With DFT (r2SCAN), we obtain for Cl substituting for N in V4N2PAs in P-6m2 (1 in 8) a density of states within about 0.4 eV of the Fermi level of 0.628 states/eV per atom.
With DFT (r2SCAN), we obtain for Mn3InGaAl in Pm a density of states within about 0.4 eV of the Fermi level of 0.577 states/eV per atom, a spin polarisation near the Fermi level of -39.82 %, a largest spin moment on one atom of 3.559 μB and an energy of mixing from Mn3Ga2Al and Mn3In2Al in the Cmmm structure of 28.13 meV/atom.
With rev-vdW-DF2, we obtain for the P$_{\mathrm{Te}}$ defect in V$_3$Te$_2$ in I4/mmm, #139 (1/10 substitution) a density of states within about 0.4 eV of the Fermi level of 0.763 states/eV per atom.
With hybrid DFT (HSE06), we obtain for a neutral C interstitial in La2Pd5P2 in P4/mmm (36-atom cell) a density of states within about 0.4 eV of the Fermi level of 0.259 states/eV per atom.
With vdW-DF-cx, we obtain for ordered LaNiAs$_{0.5}$P$_{0.5}$ in P$\bar{6}$m2, #187 a density of states within about 0.4 eV of the Fermi level of 0.548 states/eV per atom.
With hybrid DFT (HSE06), we obtain for the Mo$_{\mathrm{Ta}}$ (q = 0) defect in TaNb$_2$W$_4$Mo in Pmmm, #47 (cell size N$_{atoms}$ = 32) a density of states within about 0.4 eV of the Fermi level of 0.407 states/eV per atom.
Calculations on the Vac$_{\mathrm{Al}}$ (q = 0) defect in RuPtZnAl in F$\bar{4}$3m, #216 (cell size N$_{atoms}$ = 32) with BEEF-vdW yield a density of states within about 0.4 eV of the Fermi level of 0.500 states/eV per atom.
Calculations on the Sc$_{\mathrm{Ca}}$ defect (next to 12 Al, 3 Ba and 1 Ca) in ordered Ba$_{0.25}$Ca$_{0.75}$Al$_2$ in P3m1, #156 (1/9 substitution) with DFT (r2SCAN) yield a density of states within about 0.4 eV of the Fermi level of 0.473 states/eV per atom.
Calculations on Ti$_2$AlC in R$\bar{3}$m, #166 with r2SCAN+D3(BJ)-ATM yield a density of states within about 0.4 eV of the Fermi level of 0.387 states/eV per atom.
Calculations on the Fe$_{\mathrm{Pd}}$ (q = 0) defect in FeCo$_2$PdNi$_4$ in P$\bar{4}$m2, #115 (cell size N$_{atoms}$ = 32) with DFT (PBEsol) yield a density of states within about 0.4 eV of the Fermi level of 1.122 states/eV per atom, a spin polarisation near the Fermi level of -58.70 %, a net spin moment of the cell of 37.79 μB and a largest spin moment on one atom of 2.731 μB.
Calculations on Y$_2$Rh$_3$Si in P6$_3$/mmc, #194 with optB86b-vdW yield a density of states within about 0.4 eV of the Fermi level of 0.522 states/eV per atom.
Calculations on Sr substituting for Ba (4-fold site) in Ba5As2 in C2/c (5% Sr) with hybrid DFT (HSE06) yield a density of states within about 0.4 eV of the Fermi level of 0.700 states/eV per atom.
With hybrid DFT (HSE06), we obtain for the Pb$_{\mathrm{Ag}}$ defect in Ca$_2$IrAgC in P4/mmm, #123 (1/6 substitution) a density of states within about 0.4 eV of the Fermi level of 0.289 states/eV per atom.
Calculations on the C$_{\mathrm{N}}$ defect (next to 5 Hf and 1 Zr) in Hf$_3$Zr$_2$N$_4$ in C2/m, #12 (25% C doping) with DFT (PBEsol) yield a density of states within about 0.4 eV of the Fermi level of 0.355 states/eV per atom.
Calculations on the Vac$_{\mathrm{Cu}}$ (q = 0) defect (site 3 of 4) in Pt$_2$NiCu$_9$ in Cmmm, #65 (cell size N$_{atoms}$ = 24) with DFT (PBEsol) yield a density of states within about 0.4 eV of the Fermi level of 0.645 states/eV per atom.
With DFT (PBEsol), we obtain for SrRh$_2$O$_6$ in P$\bar{3}$1m, #162 a density of states within about 0.4 eV of the Fermi level of 0.757 states/eV per atom, a spin polarisation near the Fermi level of 1.00 % and a largest spin moment on one atom of 0.188 μB.